β-phase Si$_3$N$_4$(0001) (areal densities: OH 6.0 nm⁻², NH 6.0 nm⁻²), ordered monolayer of the aminosilane C15H35NSi (O-H* + R-SiMe2(NMe2) → O-SiMe2R* + HNMe2, R = undecyl), 2 molecules per nm², 1 per cell; rev-vdW-DF2 (remark: not checked against measurements); per-molecule reaction energy ΔE$_r$ (from the uncoated surface and gaseous reactant, ΔE$_r$ < 0 favorable): -1.54 eV; grafting energy per unit area from the vapour onto the ungrafted surface (negative = favourable): -3.1 eV/nm²
bare Ag(111), ordered monolayer of the thiol C8H18S (R-SH → RS* + ½ H2, R = octyl), 4.63 molecules per nm², 1 per cell; rev-vdW-DF2 (remark: not checked against measurements; without the metal adatoms that real thiolates bind); per-molecule reaction energy ΔE$_r$ (from the uncoated surface and gaseous reactant, ΔE$_r$ < 0 favorable): -1.31 eV; grafting energy per unit area from the vapour onto the ungrafted surface (negative = favourable): -6.1 eV/nm²